{"formula": "InAl₃P₂SbAs", "sg": "#38", "xc": "LDA", "K_0 [GPa]": 70}